Simulation summary

Crystal, Space group, Case, Functional, Remark, Result
Ba2IrNiO6, Fm-3m, -, MACE-MPA-0 (machine-learned potential), -, V/N 14 A^3/atom
LaPbSbO6, P312, +2% biaxial (11-20) strain at constant perpendicular cell length, SCAN, -, strain energy E_s 9.366 meV/atom; average in-plane stress (tensile positive) 5.155 GPa
Hf3SnH, Pm-3m, -, MACE-MPA-0 (machine-learned potential), -, lowest optical phonon frequency at Γ (imaginary shown as negative) 119.0 cm^-1
LiYTe2, P3m1, -, v2-sregTM, -, calculated smallest direct gap 2.318 eV
RbLiZnF6, P312, -, HISS, "doubtful: a missing or small moment may come from starting with too little spin, or none", lowest optical phonon frequency at Γ (imaginary shown as negative) -2275 cm^-1
SrPbCl4, R-3m, periodic 1/1 multilayer, PET-OMat-S (machine-learned potential), -, ΔH_f -2.0 eV per atom
Ba2ZrSnO6, Fm-3m, -, rVV10, -, V/N 15 A^3/atom
Zn2CdSe3, Cmc21, -, Stillinger-Weber (force field), -, mixing enthalpy with respect to P63mc CdSe and P63mc ZnSe 7.058 meV/atom
Sr2Zn2In2Cd3Ga, C2, -, DFT-PBEsol, -, bulk modulus B_0 49 GPa
BaAg2TiF8, P2/m, 8 GPa, TASK, -, calculated VBM–CBM gap 2.1 eV
Al2NP, P3m1, -, mBEEF, -, V/N 15 A^3/atom
Ag2CuAsTe4, I-4, -, MACE-MPA-0 (machine-learned potential), -, bulk modulus B_0 37 GPa
TiWRuC, P-6m2, -, DFT (LDA), -, DOS within ~0.2 eV of E_F 0.527 states/eV per atom
GaAl2N3, Immm, -, DFT (LDA), -, ΔH_f -1.2 eV per atom
CuNO3, R-3c, -, DFT-PBEsol, -, V/N 10 A^3/atom
MgLuCu3Ag, R3m, -, DFT-PBEsol, without LO-TO splitting, highest optical phonon frequency at Γ 280 cm^-1
TaPd6Al, P4/mmm, -, AM05, -, ΔH_f -0.6 eV per atom
Pb2VO4, I4/mmm, -, r2SCAN+rVV10, -, V/N 13 A^3/atom
HfSi2GeSe8, Cmm2, -, DFT-PBEsol, -, lowest optical phonon frequency at Γ (imaginary shown as negative) -78.20 cm^-1
ScAlWO6, P-31c, -, hybrid DFT (HSE06), -, calculated VBM–CBM gap 3.9 eV
BaAu2O4, I41/a, "+2.4% uniaxial strain along [001], other dimensions held", PBE0, -, calculated VBM–CBM gap 3.7 eV
Pt2Si2S5O, Cm, -, r2SCAN+rVV10, -, crystallographic density D_x 5.293 g/cm3; ⟨d_NN⟩ 2.095 Å; a 14.30 Å; b 3.282 Å; lattice parameter c 8.819 Å; conventional unit-cell parameter β 109.3 °
PtTe2, P-3m1, "[1-100], [11-20] shear strain component = +1.5%", WC, -, DOS within ~0.2 eV of E_F 0.421 states/eV per atom; ⟨v_F⟩ 5.140 10⁵ m/s
HfSn3O8, P-4m2, "-1.5% uniaxial deformation along [001], cell otherwise fixed", DFT-PBEsol, -, strain energy E_s 2.056 meV/atom; uniaxial stress σ (positive in tension) -3.192 GPa